| crystal | symmetry | system | functional | remark | result | experiment |
|---|---|---|---|---|---|---|
| MoNiPt | Imm2, No. 44 | (100) face, 5.4 Å thick | DFT-PBEsol | - | surface energy γ 2.7 J m-2 | - |
| chalcopyrite silver indium telluride | - | (110) face, 4.5 Å thick | WC | - | electron affinity 3.8 eV | - |
| PtRu₂ | Immm, No. 71 | (010) face, 5.7 Å thick | DFT-PBE | - | D(E) averaged from about 0.2 eV below to about 0.2 eV above EF 1.469 states/eV per atom | - |
| BiSb₃Te₆ | Cm, No. 8 | (010) face, 4.3 Å thick | DFT-PBEsol | - | nearest-neighbor distance averaged over all atoms 2.813 Å; film thickness t from the outermost nuclear positions 3.050 Å; minimum interatomic distance 2.782 Å | - |
| HZO | P2₁/c, No. 14 | neutral vacancy on the Zr sublattice (V_Zr), 36-atom simulation cell | DFT-PBEsol | - | calculated largest gap near EF 3.716 eV; calculated electronic gap between occupied and empty levels 0.000 eV | - |
| Ca2CuO2Br2 | I4/mmm | - | PBE+D3(BJ) | - | formation enthalpy -2.1 eV/atom | - |
| Sc2InAl3N6 | P31m | - | PET-OMat-S+D3(BJ) (machine-learned potential) | - | formation enthalpy -1.3 eV/atom | - |
| As₄B₃Ga | P4̄3m, No. 215 | - | DFT-PBEsol | - | conduction-band effective mass 0.26 m_0 | - |
| monoclinic cesium dihydrogen phosphate | P2₁/m, No. 11 | Ge on the P site (Ge_P), on 1 of 4 sublattice sites | DFT-PBE | - | largest atomic spin magnetic moment 0.236 Bohr magnetons | - |
| HgSSeZn | R3m, No. 160 | - | DFT-PBE | - | a 4.142 Å; c lattice constant 20.32 Å; crystal density 6.220 g/cm³; nearest-neighbor distance averaged over all atoms 2.445 Å; minimum interatomic distance 2.340 Å | - |
| WC-type tantalum nitride | - | neutral native N interstitial (Nᵢ), 36-atom simulation cell | DFT-PBEsol | - | maximum atomic displacement in the host lattice 0.683 Å | - |
| Cu₂Ge₂Th | - | (100) thin film, film thickness ~8 Å, plane indexed on the ordered lattice, Ni replacing the outermost Cu atoms | DFT-PBEsol | doubtful | D(E) averaged from about 0.2 eV below to about 0.2 eV above EF 0.669 states/eV per atom | - |
| t-hafnia | - | (100) face, 8.9 Å thick | DFT-PBEsol | - | ionization energy 5.1 eV | - |
| aluminum arsenide | I4̄m2, No. 119 | Se on the As site (Se_As), doped at 1 in 27, biaxially strained by -1% in the (001) plane | PET-OMat-S (machine-learned potential) | - | energy of substitution -0.3 eV | - |
| hafnium silicate | I4₁/amd, No. 141 | - | DFT-PBE | - | formation enthalpy -3.1 eV/atom | formation enthalpy -2050.6 kJ/mol (hafnon (zircon structure), 298 K, drop solution calorimetry) |
| Se₂SnTe₂Ti | Pm, No. 6 | two-dimensional structure, 1L nanosheet | r2SCAN+D3(BJ) | - | formation enthalpy -0.5 eV/atom | - |
| CLiNS | P6₃mc, No. 186 | O on the N site (O_N), x_O = 25% | DFT-PBEsol | - | calculated largest gap near EF 1.471 eV; calculated electronic gap between occupied and empty levels 0.566 eV | - |
| BiSbTe₃ | Cm, No. 8 | two-dimensional structure, 1L nanosheet | DFT (LDA) | doubtful | electron affinity 3.8 eV | - |
| manganese aluminum germanide | - | (100) thin film, with a thickness of about 8 Å | optB86b-vdW | - | calculated band gap Eg 0.0 eV | - |
| AgAl₅Cu₄ | Cm, No. 8 | (010) face, 4.1 Å thick | DFT-PBEsol | - | nearest-neighbor distance averaged over all atoms 2.499 Å; film thickness t from the outermost nuclear positions 2.663 Å; minimum interatomic distance 2.441 Å | - |
| CdSeSnTe | R3m, No. 160 | neutral Sn-on-Te antisite defect (Sn_Te), 28-atom cell, chemical potentials of the pure elements | RPBE | doubtful: it includes the strain energy of another functional's geometry | ΔEf 1.5 eV | - |
| hexagonal Li3P | P63/mmc | under +2% of biaxial strain in the (0001) plane | DFT-PBEsol | - | a 4.314 Å; c lattice constant 7.497 Å | unstrained Li3P (Na3As type, P63/mmc): a = 4.273 Å |
| AlCuSSe | Cm, No. 8 | -2.25% biaxial strain in the (112̄0) plane, indexed on the ordered cell | r2SCAN0 | - | calculated largest gap near EF 1.844 eV; calculated electronic gap between occupied and empty levels 1.844 eV | - |
| Al2AsSb | P-4m2 | S substituting for As, 1 in 8 | DFT-PBE | - | energy of substitution 0.4 eV | - |
| TaWSi2C4 | P3m1 | - | DFT-r2SCAN | - | D(E) averaged from about 0.4 eV below to about 0.4 eV above EF 0.343 states/eV per atom | - |
| Al₃InLa₂ | Pmm2, No. 25 | Ge on the Al site (Ge_Al) (next to 3 Al), on 1 of 12 sublattice sites | PBE+D3(BJ) | - | D(E) averaged from about 0.4 eV below to about 0.4 eV above EF 0.628 states/eV per atom | - |
| barium antimonate | P3̄1m, No. 162 | - | DFT-PBE | - | calculated largest gap near EF 3.057 eV; calculated electronic gap between occupied and empty levels 3.057 eV | - |
| BrO₂PbSb | I4mm, No. 107 | neutral Pb-on-Sb antisite defect (Pb_Sb), 25-atom cell, chemical potentials of the pure elements | DFT (LDA) | doubtful: it includes the strain energy of another functional's geometry | ΔEf 0.3 eV | - |
| In₄SSe₃ | Cm, No. 8 | two-dimensional structure, 1L nanosheet | PBE+D3 | doubtful: it includes the strain energy of another functional's geometry | formation enthalpy -0.5 eV/atom | - |
| GaInS₂ | Pmn2₁, No. 31 | - | DFT-r2SCAN | - | V/N 23 A^3/atom | - |
| VC | - | (001) film, about 8 Å thick, with W for the outermost V | DFT-PBE | - | D(E) averaged from about 0.2 eV below to about 0.2 eV above EF 0.559 states/eV per atom | - |
| CGa₂S | R3m, No. 160 | - | DFT-PBEsol | - | lowest optical phonon frequency at Γ (imaginary shown as negative) 98.29 cm-1 | - |